Simulation summary

hexagonal Mg7Y (space group P-6m2) by r2SCAN meta-GGA => intensity reflection coefficient at 450 nm 68 %, intensity reflection coefficient at 550 nm 78 %, intensity reflection coefficient at 633 nm 81 %, intensity reflection coefficient at 650 nm 81 %
tetragonal CaMg2 (space group I4/mmm) by r2SCAN meta-GGA => intensity reflection coefficient at 450 nm 77 %, intensity reflection coefficient at 550 nm 79 %, intensity reflection coefficient at 633 nm 79 %, intensity reflection coefficient at 650 nm 78 %
Ta4CoNi (space group I422) by r2SCAN meta-GGA => intensity reflection coefficient at 450 nm 54 %, intensity reflection coefficient at 550 nm 57 %, intensity reflection coefficient at 633 nm 59 %, intensity reflection coefficient at 650 nm 60 %
trigonal Au2PdTe6 (space group P-31m) by r2SCAN+rVV10 => intensity reflection coefficient at 450 nm 77 %, intensity reflection coefficient at 550 nm 83 %, intensity reflection coefficient at 633 nm 84 %, intensity reflection coefficient at 650 nm 84 %
Nb6MoNi (space group I4/mmm) by r2SCAN meta-GGA => intensity reflection coefficient at 450 nm 60 %, intensity reflection coefficient at 550 nm 65 %, intensity reflection coefficient at 633 nm 68 %, intensity reflection coefficient at 650 nm 69 %
cubic CNTi6Zn2 (space group Fm-3m) by r2SCAN meta-GGA => intensity reflection coefficient at 450 nm 51 %, intensity reflection coefficient at 550 nm 54 %, intensity reflection coefficient at 633 nm 56 %, intensity reflection coefficient at 650 nm 57 %
orthorhombic IrN4Zr6 (space group Cmcm) by r2SCAN meta-GGA => intensity reflection coefficient at 450 nm 46 %, intensity reflection coefficient at 550 nm 57 %, intensity reflection coefficient at 633 nm 63 %, intensity reflection coefficient at 650 nm 63 %
tetragonal CMgScZr2 (space group P4/mmm) by r2SCAN meta-GGA => intensity reflection coefficient at 450 nm 46 %, intensity reflection coefficient at 550 nm 49 %, intensity reflection coefficient at 633 nm 44 %, intensity reflection coefficient at 650 nm 44 %
orthorhombic LaNi5P2 (space group Immm) by r2SCAN meta-GGA => intensity reflection coefficient at 450 nm 41 %, intensity reflection coefficient at 550 nm 47 %, intensity reflection coefficient at 633 nm 51 %, intensity reflection coefficient at 650 nm 52 %
tetragonal As5Cu6Mg2 (space group I4/mmm) by r2SCAN meta-GGA => intensity reflection coefficient at 450 nm 43 %, intensity reflection coefficient at 550 nm 44 %, intensity reflection coefficient at 633 nm 48 %, intensity reflection coefficient at 650 nm 49 %
RhAs (space group Pnma) by r2SCAN meta-GGA => intensity reflection coefficient at 450 nm 49 %, intensity reflection coefficient at 550 nm 52 %, intensity reflection coefficient at 633 nm 51 %, intensity reflection coefficient at 650 nm 51 %
YTa2Fe2 (space group I4/mmm) by r2SCAN meta-GGA => intensity reflection coefficient at 450 nm 52 %, intensity reflection coefficient at 550 nm 53 %, intensity reflection coefficient at 633 nm 52 %, intensity reflection coefficient at 650 nm 52 %
TaWZn4 (space group F-43m) by r2SCAN meta-GGA => intensity reflection coefficient at 450 nm 48 %, intensity reflection coefficient at 550 nm 48 %, intensity reflection coefficient at 633 nm 50 %, intensity reflection coefficient at 650 nm 51 %
trigonal Pt2SrYZn2 (space group P-3m1) by r2SCAN meta-GGA => intensity reflection coefficient at 450 nm 44 %, intensity reflection coefficient at 550 nm 59 %, intensity reflection coefficient at 633 nm 60 %, intensity reflection coefficient at 650 nm 59 %
tetragonal AlFePt2 (space group P4/mmm) by r2SCAN meta-GGA => intensity reflection coefficient at 450 nm 59 %, intensity reflection coefficient at 550 nm 64 %, intensity reflection coefficient at 633 nm 64 %, intensity reflection coefficient at 650 nm 65 %
monoclinic As2InSc6Te3 (space group C2/m) by r2SCAN meta-GGA => intensity reflection coefficient at 450 nm 36 %, intensity reflection coefficient at 550 nm 34 %, intensity reflection coefficient at 633 nm 36 %, intensity reflection coefficient at 650 nm 36 %
trigonal P2VW (space group P-3m1) by r2SCAN meta-GGA => intensity reflection coefficient at 450 nm 48 %, intensity reflection coefficient at 550 nm 53 %, intensity reflection coefficient at 633 nm 53 %, intensity reflection coefficient at 650 nm 55 %
tetragonal GaNi4Sn3Y2 (space group P-4m2) by r2SCAN meta-GGA => intensity reflection coefficient at 450 nm 40 %, intensity reflection coefficient at 550 nm 44 %, intensity reflection coefficient at 633 nm 51 %, intensity reflection coefficient at 650 nm 52 %
triclinic AuGaSb (space group P-1) by r2SCAN meta-GGA => intensity reflection coefficient at 450 nm 72 %, intensity reflection coefficient at 550 nm 73 %, intensity reflection coefficient at 633 nm 74 %, intensity reflection coefficient at 650 nm 74 %
tetragonal RhRu4V5 (space group P4/mmm) by r2SCAN meta-GGA => intensity reflection coefficient at 450 nm 60 %, intensity reflection coefficient at 550 nm 56 %, intensity reflection coefficient at 633 nm 60 %, intensity reflection coefficient at 650 nm 60 %
monoclinic LaPdSn2 (space group P21/m) by r2SCAN meta-GGA => intensity reflection coefficient at 450 nm 47 %, intensity reflection coefficient at 550 nm 49 %, intensity reflection coefficient at 633 nm 51 %, intensity reflection coefficient at 650 nm 52 %
hexagonal GaTi2 (space group P63/mmc) by r2SCAN meta-GGA => intensity reflection coefficient at 450 nm 51 %, intensity reflection coefficient at 550 nm 52 %, intensity reflection coefficient at 633 nm 56 %, intensity reflection coefficient at 650 nm 56 %
Cs2RbSnSb2 (space group Ibam) by r2SCAN+rVV10 => intensity reflection coefficient at 450 nm 37 %, intensity reflection coefficient at 550 nm 33 %, intensity reflection coefficient at 633 nm 27 %, intensity reflection coefficient at 650 nm 27 %
orthorhombic Pt3Sc2 (space group Fdd2) by r2SCAN meta-GGA => intensity reflection coefficient at 450 nm 54 %, intensity reflection coefficient at 550 nm 55 %, intensity reflection coefficient at 633 nm 55 %, intensity reflection coefficient at 650 nm 54 %
tetragonal In4Pd15Zr (space group P4/mmm) by r2SCAN meta-GGA => intensity reflection coefficient at 450 nm 59 %, intensity reflection coefficient at 550 nm 64 %, intensity reflection coefficient at 633 nm 66 %, intensity reflection coefficient at 650 nm 65 %
tetragonal Ag4CuLa5 (space group P4/mmm) by r2SCAN meta-GGA => intensity reflection coefficient at 450 nm 47 %, intensity reflection coefficient at 550 nm 51 %, intensity reflection coefficient at 633 nm 51 %, intensity reflection coefficient at 650 nm 53 %
orthorhombic B7NiTa3 (space group Cmcm) by r2SCAN meta-GGA => intensity reflection coefficient at 450 nm 56 %, intensity reflection coefficient at 550 nm 57 %, intensity reflection coefficient at 633 nm 58 %, intensity reflection coefficient at 650 nm 58 %
hexagonal ordered MgZrGa0.5Al0.5 (space group P-6m2) by r2SCAN meta-GGA => intensity reflection coefficient at 450 nm 50 %, intensity reflection coefficient at 550 nm 48 %, intensity reflection coefficient at 633 nm 50 %, intensity reflection coefficient at 650 nm 51 %
hexagonal Ge6La2Sr (space group P6/mmm) by r2SCAN meta-GGA => intensity reflection coefficient at 450 nm 54 %, intensity reflection coefficient at 550 nm 57 %, intensity reflection coefficient at 633 nm 58 %, intensity reflection coefficient at 650 nm 59 %
Ru2ZrAl (space group P4/mmm) by r2SCAN meta-GGA => intensity reflection coefficient at 450 nm 46 %, intensity reflection coefficient at 550 nm 44 %, intensity reflection coefficient at 633 nm 39 %, intensity reflection coefficient at 650 nm 38 %
orthorhombic Ga4IrSc (space group Cmcm) by r2SCAN meta-GGA => intensity reflection coefficient at 450 nm 56 %, intensity reflection coefficient at 550 nm 59 %, intensity reflection coefficient at 633 nm 59 %, intensity reflection coefficient at 650 nm 59 %
tetragonal ordered SrZn2Ge1.5Si0.5 (space group P-4m2) by r2SCAN meta-GGA => intensity reflection coefficient at 450 nm 56 %, intensity reflection coefficient at 550 nm 48 %, intensity reflection coefficient at 633 nm 43 %, intensity reflection coefficient at 650 nm 43 %